First-principles data

Te₂SbAsCl₂ in Cm, on the lattice of Te2BiAsCl2; HSE06+D3(BJ); computed minimum direct band gap: 1.240 eV
Cu₂TiCl₆ in R3; HSE06+D3(BJ); computed Eg: 1.99 eV